Calculations on (cyclopentadienyl)tris(dimethylamido)hafnium adsorbed on a full inhibitor layer of hexafluoroacetylacetone (enol) (bound by Hhfac + NH2* → C5HO2F6* + NH3; 1.7 per nm²) on a-Si₃N₄ with 4.3 NH₂/nm² and 4.3 NH/nm² (slab cell with a surface area of 1.16 nm²) with transition-state theory on r2SCAN+rVV10 (remark: not checked against measurements; one patch of a glass that a learned potential made; the slab has a lower form; with estimated vibrations) yield a log10 of the rate constant of molecular desorption in s⁻¹ (150 °C) of 11.9. With transition-state theory on rev-vdW-DF2//r2SCAN+rVV10, we obtain for tricarbonyl(trimethylenemethane)ruthenium adsorbed on a full inhibitor layer of CF3COOH (bound by CF3COOH + OH* → C2O2F3* + H2O; 3.4 per nm²) on OH-terminated amorphous SiO₂ (4.1 OH nm⁻²) (slab cell with a surface area of 1.45 nm²) (remark: not checked against measurements; one patch of a glass that a learned potential made; the slab has a lower form; with estimated vibrations) a log10 of the rate constant of molecular desorption in s⁻¹ (150 °C) of 12.9. Calculations on MoO2Cl2 adsorbed on a full inhibitor layer of butanethiol (bound by BuSH → C4H9S* + ½ H2; 6.1 per nm²) on clean copper (111) surface (slab cell with a surface area of 1.48 nm²) with transition-state theory on rev-vdW-DF2//r2SCAN+rVV10 (remark: not checked against measurements; with estimated vibrations) yield a log10 of the rate constant of molecular desorption in s⁻¹ (250 °C) of 12.9. With transition-state theory on r2SCAN+rVV10, we obtain for bis(ethylcyclopentadienyl)ruthenium adsorbed on a full inhibitor layer of 1-hexyne (bound by BuCCH → C6H9* + ½ H2; 6.3 per nm²), less one molecule per cell, on clean ruthenium (0001) surface (slab cell with a surface area of 1.57 nm²) (remark: not checked against measurements; with estimated vibrations) a log10 of the rate constant of molecular desorption in s⁻¹ (150 °C) of 12.0. With transition-state theory on HSE06-D3(BJ)//r2SCAN+rVV10, we obtain for HfCl4 adsorbed on a full inhibitor layer of aniline (bound by aniline + OH* → C6H6N* + H2O; 4.5 per nm²) on OH-terminated amorphous Al₂O₃ (7.2 OH nm⁻²) (slab cell with a surface area of 1.11 nm²) (remark: not checked against measurements; one patch of a glass that a learned potential made; the slab has a lower form; with estimated vibrations) a log10 of the rate constant of molecular desorption in s⁻¹ (150 °C) of 12.5.